Calculated properties

Within HSE06, Hf3ZrSe5Te3 [No. 156] (constrained to the Hf3TiSe5Te3 lattice) is found to have a calculated E_gap of 0.00 eV.
Li2NaInCl6 [R3] (-2.4% biaxial strain in the (10-10) plane, other dimensions held) was studied in r2SCAN, where its lowest optical-branch frequency at the BZ center (negative for an imaginary mode) equals 95.04 1/cm.
CsSrH2F [P4/mmm] (at 1.5 GPa) was studied in PET-MAD-S 1.6 (machine-learned potential), where its lowest optical-branch frequency at the BZ center (negative for an imaginary mode) equals 53.35 1/cm.
BeCu2GeTe3Se [No. 1] was studied in PBEsol, where its bulk modulus equals 62 GPa.
Within PET-MAD-S 1.6 (machine-learned potential), HgZn3SeTe3 [R3m] (at 1 GPa) is found to have a mean atomic volume of 28.1 Å^3/atom.
Sr2MgP2 [Cmc21] was studied in PET-MAD-S 1.6 (machine-learned potential), where its mean atomic volume equals 27.0 Å^3/atom.
Mg2KInS4 [No. 121] was studied in MACE-MPA-0 (machine-learned potential), where its mean atomic volume equals 25.9 Å^3/atom.
stannite Cu2CdSiTe4 [I-42m] (+1.5% biaxial strain in the (001) plane) was studied in LDA, where its mean atomic volume equals 27.5 Å^3/atom.